crystal	space group	case	theory	remark	result
ordered Sn0.5Si0.5O2	P21/c	(010) face, 6.8 Å thick film	DFT (PBEsol)	-	surface energy γ 1.12 J m⁻²
LaYTa2O8	P2	-	HSE06 hybrid DFT	-	computed band gap Eg 5.53 eV
O3-NaCrO2	R-3m	-	DFT-LDA	not the ground state	max. atomic spin moment ms 3.040 Bohr magnetons
MnPdSi	P-62m	-	r2SCAN meta-GGA	-	cell volume per atom 14.3 Å³ per atom